First-principles data

1. Pb6Se5Te (C2/m): BLYP theoretical band gap 0.78 eV
2. kutnohorite CaMnC2O6: evGW@r²SCAN theoretical band gap 7.87 eV
3. Zn3IrAu2 (P4/mmm): HSE06 hybrid DFT theoretical band gap 0.00 eV
4. Pt5S3Se5Te2 (P3m1), -1% biaxial strain in the (0001) plane: r²SCAN+D3(BJ) theoretical band gap 0.00 eV
5. Lu3AgO6 (P2/m): DD-PBE0+SOC theoretical band gap 2.39 eV
6. TiNi2 (Fd-3m): WC theoretical band gap 0.00 eV
7. TaNbNi6 (Cmmm): LDA (VWN) theoretical band gap 0.00 eV
8. FeRh3Al2 (P4/mmm), uniaxial strain ε = -1.5% along [100]: HISS theoretical band gap 0.00 eV
9. Ni8Ga (I4/mmm): HSE06 hybrid DFT theoretical band gap 0.00 eV
10. Pt2B (P63/mmc), +1.5% biaxial strain in the (0001) plane: DFT (PBEsol) theoretical band gap 0.00 eV
11. Au3VSe4 (P-43m), +1.5% biaxial strain in the (110) plane: DFT (PBEsol) theoretical band gap 0.42 eV
12. AgBa2TlI6 (R3): HISS theoretical band gap 3.88 eV
13. Sn3STe5 (R3): DFT-LDA theoretical band gap 0.00 eV
14. Hg2Mg4SeTe5 (P3m1), uniaxial strain ε = -1.6% along [11-20]: r²SCANh theoretical band gap 0.72 eV
15. SnBi4Se7 (P-3m1), using the SnBi4S7 cell parameters: HISS+SOC theoretical band gap 0.38 eV
16. Cu2ZnGeTe4 (I-4): r2SCAN meta-GGA (remark: doubtful: the gap is so narrow that the bands may be crossed or inverted) theoretical band gap 0.04 eV
17. KTlSn2Br6 (R3): HSE06 hybrid DFT theoretical band gap 3.06 eV
18. KAuS (Pnma): SCAN+rVV10 theoretical band gap 2.28 eV
19. chalcopyrite CuGaTe2 (I-42d), +1.5% uniaxial strain along [110]: MGGAC theoretical band gap 1.39 eV; vs experimental value: CuGaTe2 (I-42d): band gap 1.24 eV (300 K, p-type)
20. VCrC (P3m1), using the HfCrC cell parameters: HSE12 theoretical band gap 0.00 eV
21. scheelite CaWO4, uniaxial strain ε = +2% along [001]: AM05 theoretical band gap 3.99 eV
22. Ti4WRu3 (P4/mmm), using the Ti4WCo3 cell parameters: DFT-LDA theoretical band gap 0.00 eV
23. ordered Hf0.8Zr0.2 (I4/m), using the Sc4Zr cell parameters: r2SCAN meta-GGA theoretical band gap 0.00 eV
24. SrPtH4 (Immm): HSE06 hybrid DFT theoretical band gap 2.45 eV
25. KAs4O6Br (P6/mmm): vdW-DF3-opt2 theoretical band gap 2.88 eV
26. MgZn2Te3 (Cmc21): HSE06 hybrid DFT theoretical band gap 2.58 eV
27. CdZn3S2Se2 (Amm2), on the lattice of MgZn3S2Se2: HSE06 hybrid DFT theoretical band gap 2.34 eV
28. Pd2B (Pnnm), (100) in-plane biaxial strain of -1.2%: SCAN theoretical band gap 0.00 eV
29. ordered AlP0.5As0.5 (Pmc21), uniaxial strain ε = +1.5% along [100]: HSE06 hybrid DFT theoretical band gap 2.32 eV
30. MgScAg2 (Fm-3m), using the MgScCu2 cell parameters: DFT (PBEsol) theoretical band gap 0.00 eV
31. TaWMo4 (Cmmm), (010) in-plane biaxial strain of -3%: TM theoretical band gap 0.00 eV
32. Pt3Pd3Ag3InGa2 (Cmm2): HSE06 hybrid DFT theoretical band gap 0.00 eV